## NaCu2Br3 [Cmcm]
GGA-PBEsol results
formation energy per atom: -0.74 eV per atom

## TiNbCN [P4/mmm]
MACE-MPA-0 (machine-learned potential) results
stiffness matrix element C44: 139.1 GPa

## Mo1 O12 W3 [Cmmm], +4.5% [001]/[100] shear strain
DFT-LDA results
average distance from each atom to its closest neighbor: 1.891 angstrom
d_min(W–first shell): 1.892 angstrom
maximum distance from W to its first-shell neighbors: 1.901 angstrom

## Cl3 Ge2 Mg2 N3 [R3], +2.4% biaxial strain parallel to (10-10)
mBJ results
theoretical band gap: 2.87 eV

## Ca2TiSnO6 [P4/mmm], at 3 GPa
r²SCAN results
remark: doubtful
average electron effective mass: 0.68 m_e

## Cu [Fm-3m]
r²SCAN results
stiffness matrix element C44: 91.42 GPa
experiment: C44 = 75.6 GPa (single crystal, 293 K, adiabatic)

## KF [Fm-3m], +2.4% biaxial strain in the (001) plane, other dimensions held
GW (G₀W₀@LDA) results
theoretical band gap: 9.92 eV
experiment: unstrained KF (Fm-3m): band gap = 11.0 eV

## Ag5FBr4 [I4/mmm]
SevenNet-0 (machine-learned potential) results
remark: without LO-TO splitting
ω_max(Γ): 185 cm⁻¹

## Zn4Se2STe [Pm], +1.5% biaxial strain in the (010) plane, other dimensions held
GGA-PBEsol results
average distance from each atom to its closest neighbor: 2.433 angstrom
d_min(S–first shell): 2.352 angstrom
maximum distance from S to its first-shell neighbors: 2.420 angstrom

## Mo1 O12 Te3 [Pmm2], in the W₃MoO₁₂ lattice
GGA-PBEsol results
average distance from each atom to its closest neighbor: 1.874 angstrom
mean bond length between the Te site and its 5 nearest neighbours: 1.902 angstrom

## Ge1 O4 Si1 [P-42₁m]
DFT-LDA results
remark: doubtful: it includes the strain energy of another functional's geometry
formation energy per atom: -2.52 eV per atom

## Ba2 P1 S6 Ta1 [R-3]
PET-OMat-S (machine-learned potential) results
remark: without LO-TO splitting
ω_max(Γ): 377 cm⁻¹

## ε-indium(II) selenide, -0.8% biaxial strain parallel to (0001)
PBE+D3(BJ) results
strain along the (0001) plane normal: 0.625 %

## B1 thallous chloride
SCAN results
formation energy per atom: -1.11 eV per atom
experiment: TlCl (Pm-3m): formation enthalpy = -204.1 kJ/mol (298 K)

## Ba1 Hf2 O6 Pb1 [Pmm2]
HSE06@PBE results
theoretical band gap: 4.99 eV

## As1 I4 Tl1 [Cmmm]
GGA-PBEsol results
V/N: 40.5 Å^3/atom